Calculated properties

orthorhombic W₃MoS₈ in Imm2, No. 44 by PBE+D3(BJ) → hole mass (harmonic mean over directions) 0.659 m_e